{"compound": "AuHfTi", "space_group": "P-3m1, trigonal", "method": "PET-OMAD-S (machine-learned potential)", "frequency of the lowest Γ-point optical mode (negative values denote imaginary frequencies) [cm-1]": 52.96}